Calculated properties

clean monoclinic HfO₂(1̄11) slab, C atom (in C12H10Co2O6; bonded to O, C and 2 Co) of reacted dicobalt hexacarbonyl tert-butylacetylene (rearranged), surface coverage 0.76 nm⁻² | r2SCAN on r2SCAN+rVV10 geometries (remark: other products may be lower; less sure, as electrons probably drifted into a level that the hole pulls down) | Bader charge of C (with the core hole, counting its charge) -0.23 e | adsorbate's gain of Bader electrons with the core hole (which overstates the charge transfer) 0.20